Calculated properties

Cr2 F8 Li1 Na1 (Immm) / DFT-PBEsol / distance from chromium to the furthest atom in its first coordination sphere 1.958 angstrom
Cl1 Cs1 F1 H1 (Ima2), (010) biaxial strain, ε_∥ = -1.5%, ε_⊥ = 0 / DFT-PBEsol / average distance from each atom to its closest neighbor 1.743 angstrom / minimum first-shell distance around F 1.032 angstrom / distance from fluorine to the furthest atom in its first coordination sphere 1.032 angstrom
Al1 Hf1 N1 (Pmn21) / PET-OMAD-S (machine-learned potential) (remark: without LO-TO splitting) / highest phonon wavenumber at q = 0 (without LO–TO splitting) 522 1/cm
ordered Si1.5Ge0.5C (Cc), biaxial ε_∥ = +2.4%, (001) plane / DFT-PBEsol / strain-induced change in total energy 17.34 meV/atom / average in-plane stress (tensile positive) 8.702 GPa
TaTi3Si4 (Pmm2), on the lattice of ZrTi3Si4 / DFT-PBE / density of electronic states g(E) within roughly 0.2 eV on either side of the Fermi level 0.633 states/eV per atom
Pb3SrNb2O9 (P-3m1) / DFT-PBEsol / formation energy from the elements -2.18 eV per atom
Cr7 W6 (R-3m) / DFT-PBE / unit-cell edge length a 4.821 angstrom / length of lattice vector c 26.64 angstrom / density 13.63 g/cm^3 / average distance from each atom to its closest neighbor 2.530 angstrom
YCrO3 (R-3c) / DFT (LDA) (remark: not the ground state) / net spin moment 0.60 μB per atom